Computed values

We ran PBEsol on tetragonal Mg5Zr2Sb4 (P-4m2) and found that its heat of formation is -0.45 eV atom⁻¹.